the rubidium thallium uranium telluride Rb₂TlUTe₄ [P2/m] was studied in r2SCAN+rVV10, where its electronic density of states N(EF) with SO coupling equals 0.48 per eV per atom. intermetallic Au₈Ga₂Sn [C2/m] was studied in r²SCAN, where its electronic density of states N(EF) with SO coupling equals 0.31 per eV per atom. Within r²SCAN, the copper palladium iridium sulfide CuPdIrS₄ [Imma] is found to have an electronic density of states N(EF) with SO coupling of 0.13 per eV per atom. intermetallic In₃Sn [Immm] was studied in r²SCAN, where its electronic density of states N(EF) with SO coupling equals 0.45 per eV per atom. La₄PtSeTe₂ [P2/m] was studied in r2SCAN+rVV10, where its electronic density of states N(EF) with SO coupling equals 0.63 per eV per atom. Within r2SCAN+rVV10, intermetallic Sr₂Pd₃AuBi₄ [P4̄m2] is found to have an electronic density of states N(EF) with SO coupling of 0.39 per eV per atom. the strontium platinum gold phosphide Sr₂PtAuP₂ [P6̄m2] was studied in r²SCAN, where its electronic density of states N(EF) with SO coupling equals 0.22 per eV per atom. Within r2SCAN+rVV10, the potassium lithium uranium selenide KLiUSe₃ [P2₁/m] is found to have an electronic density of states N(EF) with SO coupling of 0.46 per eV per atom. intermetallic Ti₅TaCo₆ [Cmmm] was studied in r²SCAN, where its electronic density of states N(EF) with SO coupling equals 0.68 per eV per atom and its atomization energy per atom with SOC equals 5.24 eV/atom. intermetallic Mg₂IrCu [P4/mmm] was studied in r²SCAN, where its electronic density of states N(EF) with SO coupling equals 0.32 per eV per atom and its atomization energy per atom with SOC equals 3.67 eV/atom. Within r²SCAN, Pt5GeAs [P4/mmm] is found to have an electronic density of states N(EF) with SO coupling of 0.63 per eV per atom. intermetallic Sc₃Pt₂Au₃ [P6̄2m] was studied in r²SCAN, where its electronic density of states N(EF) with SO coupling equals 0.66 per eV per atom. Within r²SCAN, intermetallic BaNiSn₂ [R3̄m] is found to have an electronic density of states N(EF) with SO coupling of 0.41 per eV per atom. intermetallic La₇Pt₅ [C2/m] was studied in r²SCAN, where its electronic density of states N(EF) with SO coupling equals 0.73 per eV per atom and its atomization energy per atom with SOC equals 5.44 eV/atom. Within r²SCAN, intermetallic YAu₅Al₂ [Immm] is found to have an electronic density of states N(EF) with SO coupling of 0.32 per eV per atom. intermetallic Ni₄Pt₅ [P1] was studied in r²SCAN, where its electronic density of states N(EF) with SO coupling equals 0.83 per eV per atom and its atomization energy per atom with SOC equals 4.95 eV/atom. intermetallic RhPt₆Au [P4/mmm] was studied in r²SCAN, where its electronic density of states N(EF) with SO coupling equals 1.13 per eV per atom. Within r²SCAN, intermetallic Sc₂Pt₅Zn [Pbam] is found to have an electronic density of states N(EF) with SO coupling of 0.08 per eV per atom and an atomization energy per atom with SOC of 5.50 eV/atom. Within r²SCAN, CMn₂PaSi₂ [P4/mmm] is found to have an electronic density of states N(EF) with SO coupling of 0.59 per eV per atom. HfNi7 [Fm-3m] was studied in r²SCAN, where its electronic density of states N(EF) with SO coupling equals 0.95 per eV per atom and its atomization energy per atom with SOC equals 4.87 eV/atom. the mercury manganese telluride HgMnTe₂ [R3m] was studied in r2SCAN+rVV10, where its electronic density of states N(EF) with SO coupling equals 0.39 per eV per atom. the silver thorium iodide Ag₃ThI₈ [R3̄m] was studied in r2SCAN+rVV10, where its electronic density of states N(EF) with SO coupling equals 0.92 per eV per atom. Within r²SCAN, intermetallic Fe₃Rh₁₂Ir [P4/mmm] is found to have an electronic density of states N(EF) with SO coupling of 0.91 per eV per atom and an atomization energy per atom with SOC of 5.29 eV/atom. Pd5SiBi [P4/mmm] was studied in r²SCAN, where its electronic density of states N(EF) with SO coupling equals 0.40 per eV per atom. Within r²SCAN, intermetallic HfIrPdGa [I4̄m2] is found to have an electronic density of states N(EF) with SO coupling of 0.16 per eV per atom. Within r²SCAN, intermetallic Mg₃VIr₄ [P4/mmm] is found to have an electronic density of states N(EF) with SO coupling of 0.26 per eV per atom and an atomization energy per atom with SOC of 4.90 eV/atom. Within r2SCAN+rVV10, BiLa₄NSe₂ [Cmcm] is found to have an electronic density of states N(EF) with SO coupling of 0.56 per eV per atom. the lithium protactinium selenide LiPaSe₂ [R3̄m] was studied in r²SCAN, where its electronic density of states N(EF) with SO coupling equals 0.68 per eV per atom. intermetallic MgIrIn₂ [Cmcm] was studied in r²SCAN, where its electronic density of states N(EF) with SO coupling equals 0.36 per eV per atom. Within r²SCAN, intermetallic Ta₂RhPt [P4/mmm] is found to have an electronic density of states N(EF) with SO coupling of 0.61 per eV per atom and an atomization energy per atom with SOC of 6.99 eV/atom. Within r²SCAN, intermetallic CaMg₂Cu₂Sn₂ [R3̄m] is found to have an electronic density of states N(EF) with SO coupling of 0.21 per eV per atom. the strontium palladium tin germanide SrPdSn₂Ge [I4mm] was studied in r²SCAN, where its electronic density of states N(EF) with SO coupling equals 0.30 per eV per atom.